| Compound | Symmetry | Method | Result |
|---|---|---|---|
| Cs$_2$RbBi | P6$_3$/mmc, #194 | r2SCAN+rVV10 | electron mass (in the ab plane) 0.18 m_e; electron mass (along c) 0.14 m_e |
| Ba$_3$BiO$_3$Cl$_3$ | Pnma, #62 | r2SCAN+rVV10 | nearest neighbours (Bi–O) 2.06 Å; nearest neighbours (Ba–O) 2.55 Å; nearest neighbours (Ba–Cl) 3.13 Å |